DFT results

Compound, Functional, Remark, Result
"niobium nitride (100) (Fm-3m)/lead telluride (100) (Fm-3m) contact, fit 2", r2SCAN+rVV10 with HSE06 band edges, this method failed a lab check: a barrier's change between two metals on one substrate, barrier height Φ_Bp 0.949 eV
Tc on amorphous ZrO2, r2SCAN with HSE06 band edges, a learned potential made the glass; doubtful, barrier height Φ_Bp 3.66 eV
Zn3Co/amorphous hafnium oxide, r2SCAN with HSE06 band edges, a learned potential made the glass; doubtful, barrier height Φ_Bp 4.05 eV
Ti3Pt/amorphous zirconia, r2SCAN with HSE06 band edges, a learned potential made the glass; doubtful, barrier height Φ_Bp 4.10 eV
HfZr/amorphous hafnium oxide, r2SCAN with HSE06 band edges, a learned potential made the glass; doubtful, barrier height Φ_Bp 4.35 eV
amorphous Sc0.8In0.2O1.5–4H-SiC interface, r2SCAN with hybrid band edges, a learned potential made the glass, valence band offset of 4H-SiC with respect to Sc0.8In0.2O1.5 2.16 eV
Zr3Sc on amorphous Al2O3, r2SCAN with HSE06 band edges, a learned potential made the glass; doubtful, barrier height Φ_Bp 4.91 eV
amorphous Si0.6Al0.4O1.8 on 4H-SiC, r2SCAN with hybrid band edges, a learned potential made the glass, valence band offset of 4H-SiC with respect to Si0.6Al0.4O1.8 3.51 eV
Cu3V/amorphous zirconia, r2SCAN with HSE06 band edges, a learned potential made the glass; doubtful, barrier height Φ_Bp 3.88 eV
amorphous Si0.8Al0.2O1.9 on GaN, r2SCAN with hybrid band edges, a learned potential made the glass, valence band offset of GaN with respect to Si0.8Al0.2O1.9 2.13 eV
amorphous Al0.9Mg0.1O1.45–gallium nitride interface, r2SCAN with hybrid band edges, a learned potential made the glass, valence band offset of GaN with respect to Al0.9Mg0.1O1.45 1.58 eV
Sr3Ta/amorphous hafnium oxide, r2SCAN with HSE06 band edges, a learned potential made the glass; doubtful, barrier height Φ_Bp 4.57 eV
BaIr/amorphous hafnium oxide, r2SCAN with HSE06 band edges, a learned potential made the glass; doubtful, barrier height Φ_Bp 4.61 eV
TiSi3/amorphous hafnium oxide, r2SCAN with HSE06 band edges, a learned potential made the glass; doubtful, barrier height Φ_Bp 4.05 eV
Sr3Ti/amorphous zirconia, r2SCAN with HSE06 band edges, a learned potential made the glass; doubtful, barrier height Φ_Bp 4.36 eV
amorphous SiO0.8N0.8–gallium nitride interface, r2SCAN with hybrid band edges, a learned potential made the glass, valence band offset of GaN with respect to SiO0.8N0.8 0.0600 eV